cubic YV2Al20 [Fd-3m] by DFT (r2SCAN) → reflectivity for light of wavelength 450 nm 64 %, reflectivity for light of wavelength 550 nm 66 %, reflectivity for light of wavelength 633 nm 68 %, reflectivity for light of wavelength 650 nm 69 %
trigonal Hf2CoCuGe2 [P3m1] by DFT (r2SCAN) → reflectivity for light of wavelength 450 nm 50 %, reflectivity for light of wavelength 550 nm 50 %, reflectivity for light of wavelength 633 nm 51 %, reflectivity for light of wavelength 650 nm 51 %
orthorhombic ScNi5Zn7 [Imm2] by DFT (r2SCAN) → reflectivity for light of wavelength 450 nm 55 %, reflectivity for light of wavelength 550 nm 57 %, reflectivity for light of wavelength 633 nm 62 %, reflectivity for light of wavelength 650 nm 62 %
tetragonal CaZrRh2 [P4/mmm] by DFT (r2SCAN) → reflectivity for light of wavelength 450 nm 37 %, reflectivity for light of wavelength 550 nm 46 %, reflectivity for light of wavelength 633 nm 51 %, reflectivity for light of wavelength 650 nm 53 %
monoclinic Mg4Ga5Al2 [P2/m] by DFT (r2SCAN) → reflectivity for light of wavelength 450 nm 78 %, reflectivity for light of wavelength 550 nm 85 %, reflectivity for light of wavelength 633 nm 87 %, reflectivity for light of wavelength 650 nm 87 %
hexagonal Pt2HfAl [P63/mmc] by DFT (r2SCAN) → reflectivity for light of wavelength 450 nm 40 %, reflectivity for light of wavelength 550 nm 34 %, reflectivity for light of wavelength 633 nm 42 %, reflectivity for light of wavelength 650 nm 44 %
tetragonal Sr2Pt4InGe3 [P-4m2] by DFT (r2SCAN) → reflectivity for light of wavelength 450 nm 51 %, reflectivity for light of wavelength 550 nm 61 %, reflectivity for light of wavelength 633 nm 62 %, reflectivity for light of wavelength 650 nm 61 %
orthorhombic ScNiRhIr [Pmmm] by DFT (r2SCAN) → reflectivity for light of wavelength 450 nm 58 %, reflectivity for light of wavelength 550 nm 58 %, reflectivity for light of wavelength 633 nm 58 %, reflectivity for light of wavelength 650 nm 60 %
monoclinic Ca2Pt2Zn3Ga [Cm] by DFT (r2SCAN) → reflectivity for light of wavelength 450 nm 51 %, reflectivity for light of wavelength 550 nm 62 %, reflectivity for light of wavelength 633 nm 66 %, reflectivity for light of wavelength 650 nm 66 %
tetragonal Sc2PdIn8 [P4/mmm] by DFT (r2SCAN) → reflectivity for light of wavelength 450 nm 61 %, reflectivity for light of wavelength 550 nm 65 %, reflectivity for light of wavelength 633 nm 67 %, reflectivity for light of wavelength 650 nm 67 %
tetragonal AcCu2GeSi [I4mm] by DFT (r2SCAN) → reflectivity for light of wavelength 450 nm 46 %, reflectivity for light of wavelength 550 nm 46 %, reflectivity for light of wavelength 633 nm 46 %, reflectivity for light of wavelength 650 nm 46 %
Gd3N2S [P-3m1] by DFT (r2SCAN) → reflectivity for light of wavelength 450 nm 22 %, reflectivity for light of wavelength 550 nm 14 %, reflectivity for light of wavelength 633 nm 12 %, reflectivity for light of wavelength 650 nm 13 %
Sr4CuAgN2 [Amm2] by DFT (r2SCAN) → reflectivity for light of wavelength 450 nm 40 %, reflectivity for light of wavelength 550 nm 45 %, reflectivity for light of wavelength 633 nm 47 %, reflectivity for light of wavelength 650 nm 47 %
monoclinic La6BiP2S3 [C2/m] by r²SCAN+rVV10 → reflectivity for light of wavelength 450 nm 28 %, reflectivity for light of wavelength 550 nm 26 %, reflectivity for light of wavelength 633 nm 21 %, reflectivity for light of wavelength 650 nm 19 %
hexagonal Re6RhPt [P-6m2] by DFT (r2SCAN) → reflectivity for light of wavelength 450 nm 59 %, reflectivity for light of wavelength 550 nm 52 %, reflectivity for light of wavelength 633 nm 55 %, reflectivity for light of wavelength 650 nm 56 %
La2RhAl3 [R-3m] by DFT (r2SCAN) → reflectivity for light of wavelength 450 nm 56 %, reflectivity for light of wavelength 550 nm 60 %, reflectivity for light of wavelength 633 nm 61 %, reflectivity for light of wavelength 650 nm 62 %
tetragonal GdFe4Al8 [I4/mmm] by DFT (r2SCAN) → reflectivity for light of wavelength 450 nm 48 %, reflectivity for light of wavelength 550 nm 47 %, reflectivity for light of wavelength 633 nm 52 %, reflectivity for light of wavelength 650 nm 52 %
hexagonal Mg2Ag3Ge [P63/mmc] by DFT (r2SCAN) → reflectivity for light of wavelength 450 nm 68 %, reflectivity for light of wavelength 550 nm 66 %, reflectivity for light of wavelength 633 nm 69 %, reflectivity for light of wavelength 650 nm 69 %
rhombohedral La3YPt8 [R3m] by DFT (r2SCAN) → reflectivity for light of wavelength 450 nm 52 %, reflectivity for light of wavelength 550 nm 58 %, reflectivity for light of wavelength 633 nm 60 %, reflectivity for light of wavelength 650 nm 60 %
LaPd4Sb [Cmmm] by DFT (r2SCAN) → reflectivity for light of wavelength 450 nm 45 %, reflectivity for light of wavelength 550 nm 50 %, reflectivity for light of wavelength 633 nm 57 %, reflectivity for light of wavelength 650 nm 58 %
trigonal Mg3Ni9GeC2 [P-3m1] by DFT (r2SCAN) → reflectivity for light of wavelength 450 nm 43 %, reflectivity for light of wavelength 550 nm 55 %, reflectivity for light of wavelength 633 nm 60 %, reflectivity for light of wavelength 650 nm 60 %
monoclinic BiSc6Te5 [C2/m] by r²SCAN+rVV10 → reflectivity for light of wavelength 450 nm 32 %, reflectivity for light of wavelength 550 nm 25 %, reflectivity for light of wavelength 633 nm 24 %, reflectivity for light of wavelength 650 nm 24 %
hexagonal Ni2SbSe2 [P63/mmc] by r²SCAN+rVV10 → reflectivity for light of wavelength 450 nm 54 %, reflectivity for light of wavelength 550 nm 48 %, reflectivity for light of wavelength 633 nm 51 %, reflectivity for light of wavelength 650 nm 50 %
Au3Ge2 [Cmcm] by DFT (r2SCAN) → reflectivity for light of wavelength 450 nm 71 %, reflectivity for light of wavelength 550 nm 73 %, reflectivity for light of wavelength 633 nm 75 %, reflectivity for light of wavelength 650 nm 75 %